Calculated properties

Compound; Symmetry; experiment; Functional; Result
gallium orthovanadate; #12; -; r²SCAN+U; static dielectric constant 35.9
cadmium titanium oxide; #161; CdTiO3 (phase not stated): band gap 2.8 eV; r²SCANh; calculated band gap 3.95 eV